With TASK, we obtain for interstitial H near the interface of non-crystalline SiO2 on β-Ga2O3(-201) (amorphous SiO2 layer, 1.6 Å away from interface 2, bonded to 1 oxygen when the charge is +1 and to 1 gallium when it is -1) (remark: one site in one model; a metastable level in HSE06; the H stays a proton, with its electrons on the stack's own atoms; the same calculation in HSE06 missed its lab check) a transition level above valence band of β-Ga2O3 (0/-1) of 0.80 eV.

With HISS, we obtain for an O vacancy with 2 H atoms added near the interface between amorphous Al2O3 and β-Ga2O3(-201) (site 3.3 Å deep in the β-Ga2O3 layer from interface 1) (remark: one site in one model; includes a wider rearrangement of the stack; its depth differs with its charge; the same calculation in HSE06 missed its lab check) a transition level above valence band of β-Ga2O3 (+2/0) of 4.71 eV.